DFT results

| crystal | system | method | remark | result |
|---|---|---|---|---|
| amorphous mixed oxide of indium, gallium and zinc in the atomic proportions 2:3:1 | O atom (bonded to 2 In and 1 Ga; 3.24 Å from the defect) at an O vacancy (charge 0; the missing O was bonded to 1 In and 2 Ga; nearest metals Ga at 1.6 Å, In at 1.7 Å, Ga at 2.2 Å, Zn at 2.9 Å and In at 3.1 Å) | DFT (r2SCAN) | not checked against measurements; a learned potential made the glass; with the core hole its sign may differ | initial-state O 1s core-level binding energy shift relative to the O average in the defect-free film -0.29 eV; ΔEB(O 1s, initial state) with respect to the same site in the defect-free cell -0.30 eV |
| amorphous In-Ga oxide (In:Ga = 1:1) | O atom (bonded to 4 In; to 3 In without the defect; 3.82 Å from the defect) at interstitial H (charge +1; as a hydroxyl; nearest metals Ga at 2.3 Å, Ga at 2.5 Å, In at 2.7 Å, In at 2.8 Å and Ga at 3.3 Å) | DFT (r2SCAN) | not checked against measurements; a learned potential made the glass; includes a lasting rearrangement of the glass; without the cell's charged background, about 0.2 eV higher per unit of positive charge; with the core hole its sign may differ | initial-state O 1s core-level binding energy shift relative to the O average in the defect-free film 0.08 eV; ΔEB(O 1s, initial state) with respect to the same site in the defect-free cell 0.51 eV |
| amorphous InGaZnO4 | O atom (bonded to 1 In and 2 Ga; 3.04 Å from the defect) at an O vacancy with one H 2.3 Å away (charge -1; as H on metal; the missing O was bonded to 3 In and 1 Ga; the metals nearest to the vacant site are In at 1.9 Å, In at 1.9 Å, Ga at 2.1 Å, In at 2.6 Å and Ga at 3.6 Å) | DFT (r2SCAN) | not checked against measurements; a learned potential made the glass; it may ionize in a larger cell; metals trap two of the electrons, and in HSE06 such forms are almost never as stable as charge +1; without the cell's charged background, about 0.2 eV higher per unit of positive charge; with the core hole its sign may differ | initial-state O 1s core-level binding energy shift relative to the O average in the defect-free film 0.53 eV; ΔEB(O 1s, initial state) with respect to the same site in the defect-free cell 0.24 eV |
| amorphous mixed oxide of indium, gallium and zinc in the atomic proportions 2:1:3 | O atom (bonded to 2 In, 1 Ga and 1 Zn; 3.82 Å from the defect) at interstitial H (charge +1; as a hydroxyl; nearest metals Zn at 2.4 Å, In at 2.5 Å, Zn at 2.7 Å, In at 2.7 Å and Ga at 3.0 Å) | DFT (r2SCAN) | not checked against measurements; a learned potential made the glass; includes a lasting rearrangement of the glass; without the cell's charged background, about 0.2 eV higher per unit of positive charge; with the core hole its sign may differ | initial-state O 1s core-level binding energy shift relative to the O average in the defect-free film -0.15 eV; ΔEB(O 1s, initial state) with respect to the same site in the defect-free cell 0.35 eV |
| amorphous ternary oxide containing indium and gallium in a mole ratio of 1 to 5 | O atom (bonded to 2 In and 2 Ga; to 1 In and 2 Ga without the defect; 1.89 Å from the defect) at an O vacancy (charge +2; the missing O was bonded to 1 In and 2 Ga; nearest metals In at 1.9 Å, Ga at 2.0 Å, Ga at 2.6 Å, Ga at 2.7 Å and In at 3.3 Å) | DFT (r2SCAN) | not checked against measurements; a learned potential made the glass; includes a lasting rearrangement of the glass; without the cell's charged background, about 0.2 eV higher per unit of positive charge; with the core hole its sign may differ | initial-state O 1s core-level binding energy shift relative to the O average in the defect-free film 0.20 eV; ΔEB(O 1s, initial state) with respect to the same site in the defect-free cell 0.77 eV |
| amorphous In-Ga-Zn oxide (In:Ga:Zn = 1:1:4) | O atom (bonded to 2 In and 2 Zn; 2.50 Å from the defect) at an O vacancy (charge 0; the missing O was bonded to 2 In and 2 Zn; nearest metals In at 1.5 Å, Zn at 1.8 Å, Zn at 2.2 Å, Ga at 3.0 Å and In at 3.1 Å) | DFT (r2SCAN) | not checked against measurements; a learned potential made the glass; with the core hole its sign may differ | initial-state O 1s core-level binding energy shift relative to the O average in the defect-free film -0.49 eV; ΔEB(O 1s, initial state) with respect to the same site in the defect-free cell 0.16 eV |
| amorphous Ga-Zn oxide (Ga:Zn = 5:1) | O atom (bonded to 3 Ga; 3.81 Å from the defect) at interstitial H (charge -1; as a hydroxyl; nearest metals Ga at 2.4 Å, Ga at 2.5 Å, Ga at 2.9 Å, Ga at 3.0 Å and Ga at 3.2 Å) | DFT (r2SCAN) | not checked against measurements; a learned potential made the glass; metals trap two of the electrons; includes a lasting rearrangement of the glass; without the cell's charged background, about 0.2 eV higher per unit of positive charge; with the core hole its sign may differ | initial-state O 1s core-level binding energy shift relative to the O average in the defect-free film -0.15 eV; ΔEB(O 1s, initial state) with respect to the same site in the defect-free cell -0.05 eV |
| amorphous In-Zn oxide (In:Zn = 2:1) | O atom (bonded to 3 In and 1 Zn; 3.00 Å from the defect) at an O vacancy holding one H (charge -1; as H on metal; the missing O was bonded to 3 In and 1 Zn; nearest metals In at 1.9 Å, In at 2.1 Å, In at 2.6 Å, Zn at 2.7 Å and In at 2.9 Å) | DFT (r2SCAN) | not checked against measurements; a learned potential made the glass; it may ionize in a larger cell; metals trap two of the electrons, and in HSE06 such forms are almost never as stable as charge +1; without the cell's charged background, about 0.2 eV higher per unit of positive charge; with the core hole its sign may differ | initial-state O 1s core-level binding energy shift relative to the O average in the defect-free film 0.65 eV; ΔEB(O 1s, initial state) with respect to the same site in the defect-free cell -0.01 eV |
| amorphous mixed oxide of indium, gallium and zinc in the atomic proportions 3:2:1 | O atom (bonded to 3 In and 1 Zn; to 4 In and 1 Zn without the defect; 3.11 Å from the defect) at an O vacancy holding two H (charge +2; as one H on metal and a hydroxyl; the missing O was bonded to 2 In, 1 Ga and 1 Zn; nearest metals Zn at 1.8 Å, Ga at 1.9 Å, In at 2.8 Å, In at 2.8 Å and In at 3.2 Å) | DFT (r2SCAN) | not checked against measurements; a learned potential made the glass; without the cell's charged background, about 0.2 eV higher per unit of positive charge; with the core hole its sign may differ | initial-state O 1s core-level binding energy shift relative to the O average in the defect-free film 0.12 eV; ΔEB(O 1s, initial state) with respect to the same site in the defect-free cell -0.06 eV |
| amorphous mixed oxide of indium, gallium and zinc in the atomic proportions 1:4:1 | O atom (bonded to 1 In and 2 Ga; 3.03 Å from the defect) at an O vacancy (charge 0; the missing O was bonded to 3 Ga; nearest metals Ga at 1.4 Å, Ga at 1.7 Å, Ga at 2.4 Å, Ga at 3.5 Å and In at 3.6 Å) | DFT (r2SCAN) | not checked against measurements; a learned potential made the glass; with the core hole its sign may differ | initial-state O 1s core-level binding energy shift relative to the O average in the defect-free film -0.05 eV; ΔEB(O 1s, initial state) with respect to the same site in the defect-free cell -0.26 eV |
| amorphous ternary oxide containing indium and zinc in a mole ratio of 5 to 1 | O atom (bonded to 3 In; to 4 In without the defect; 3.89 Å from the defect) at interstitial H (charge +1; as a hydroxyl; nearest metals Zn at 2.4 Å, In at 2.6 Å, In at 2.7 Å, In at 2.8 Å and Zn at 2.8 Å) | DFT (r2SCAN) | not checked against measurements; a learned potential made the glass; without the cell's charged background, about 0.2 eV higher per unit of positive charge; with the core hole its sign may differ | initial-state O 1s core-level binding energy shift relative to the O average in the defect-free film -0.33 eV; ΔEB(O 1s, initial state) with respect to the same site in the defect-free cell -0.07 eV |
| amorphous Ga-Zn oxide (Ga:Zn = 2:1) | O atom (bonded to 3 Ga; 2.53 Å from the defect) at an O vacancy holding two H (charge 0; as two H on metals; the missing O was bonded to 3 Ga; nearest metals Ga at 1.8 Å, Ga at 2.1 Å, Ga at 2.2 Å, Zn at 3.4 Å and Ga at 3.5 Å) | DFT (r2SCAN) | not checked against measurements; a learned potential made the glass; with the core hole its sign may differ | initial-state O 1s core-level binding energy shift relative to the O average in the defect-free film 0.70 eV; ΔEB(O 1s, initial state) with respect to the same site in the defect-free cell -0.04 eV |
| amorphous ternary oxide containing indium and zinc in a mole ratio of 1 to 2 | O atom (bonded to 1 In and 2 Zn; to 2 In and 2 Zn without the defect; 3.00 Å from the defect) at an O vacancy holding one H (charge -1; as H on metal; the missing O was bonded to 4 Zn; nearest metals Zn at 1.7 Å, Zn at 1.7 Å, Zn at 1.9 Å, Zn at 2.3 Å and Zn at 3.2 Å) | DFT (r2SCAN) | not checked against measurements; a learned potential made the glass; it may ionize in a larger cell; metals trap two of the electrons, and in HSE06 such forms are almost never as stable as charge +1; without the cell's charged background, about 0.2 eV higher per unit of positive charge; with the core hole its sign may differ | initial-state O 1s core-level binding energy shift relative to the O average in the defect-free film -0.04 eV; ΔEB(O 1s, initial state) with respect to the same site in the defect-free cell -0.20 eV |
| amorphous ternary oxide containing indium and gallium in a mole ratio of 1 to 2 | O atom (bonded to 3 In; 3.43 Å from the defect) at an O vacancy (charge 0; the missing O was bonded to 2 Ga; nearest metals Ga at 1.6 Å, Ga at 1.7 Å, Ga at 2.6 Å, In at 3.3 Å and In at 3.5 Å) | DFT (r2SCAN) | not checked against measurements; a learned potential made the glass; with the core hole its sign may differ | initial-state O 1s core-level binding energy shift relative to the O average in the defect-free film -0.40 eV; ΔEB(O 1s, initial state) with respect to the same site in the defect-free cell 0.02 eV |
| amorphous ternary oxide containing indium and gallium in a mole ratio of 2 to 1 | O atom (neighbours Ga at 1.95 Å (which has 5 O), In at 2.13 Å (6 O), In at 2.16 Å (6 O), In at 2.22 Å (6 O)), quenched, defect-free, sample ID 7 | DFT (r2SCAN) | not checked against measurements; a learned potential made the glass | initial-state O 1s core-level binding energy shift relative to the O average in the defect-free film 0.19 eV |
| amorphous mixed oxide of indium, gallium and zinc in the atomic proportions 2:1:1 | O atom (bonded to 2 In and 1 Ga; 2.61 Å from the defect) at interstitial H (charge -1; as H on metal; nearest metals In at 1.8 Å, In at 2.1 Å, In at 2.8 Å, Ga at 3.1 Å and In at 3.2 Å) | DFT (r2SCAN) | not checked against measurements; a learned potential made the glass; usually not the lowest form at this charge; without the cell's charged background, about 0.2 eV higher per unit of positive charge; with the core hole its sign may differ | initial-state O 1s core-level binding energy shift relative to the O average in the defect-free film -0.25 eV; ΔEB(O 1s, initial state) with respect to the same site in the defect-free cell -0.19 eV |
| amorphous ternary oxide containing gallium and zinc in a mole ratio of 1 to 5 | O atom (bonded to 1 Ga and 3 Zn; 2.59 Å from the defect) at an O vacancy holding one H (charge -1; as H on metal; the missing O was bonded to 4 Zn; nearest metals Zn at 1.6 Å, Zn at 1.7 Å, Zn at 1.7 Å, Zn at 2.2 Å and Zn at 3.5 Å) | DFT (r2SCAN) | not checked against measurements; a learned potential made the glass; metals trap two of the electrons, and in HSE06 such forms are almost never as stable as charge +1; without the cell's charged background, about 0.2 eV higher per unit of positive charge; with the core hole its sign may differ | initial-state O 1s core-level binding energy shift relative to the O average in the defect-free film 0.42 eV; ΔEB(O 1s, initial state) with respect to the same site in the defect-free cell 0.26 eV |
| amorphous ternary oxide containing gallium and zinc in a mole ratio of 1 to 2 | O atom (bonded to 4 Zn; 3.79 Å from the defect) at an O vacancy (charge 0; the missing O was bonded to 1 Ga and 2 Zn; nearest metals Zn at 1.3 Å, Ga at 1.6 Å, Zn at 2.2 Å, Zn at 3.4 Å and Ga at 3.4 Å) | DFT (r2SCAN) | not checked against measurements; a learned potential made the glass; with the core hole its sign may differ | initial-state O 1s core-level binding energy shift relative to the O average in the defect-free film 0.30 eV; ΔEB(O 1s, initial state) with respect to the same site in the defect-free cell 0.12 eV |
| amorphous Ga2O3 | O atom (bonded to 3 Ga; 2.50 Å from the defect) at an O vacancy (charge 0; the missing O was bonded to 3 Ga; nearest metals Ga at 1.4 Å, Ga at 1.5 Å, Ga at 2.3 Å, Ga at 3.3 Å and Ga at 3.3 Å) | DFT (r2SCAN) | not checked against measurements; a learned potential made the glass; with the core hole its sign may differ | initial-state O 1s core-level binding energy shift relative to the O average in the defect-free film -0.05 eV; ΔEB(O 1s, initial state) with respect to the same site in the defect-free cell 0.33 eV |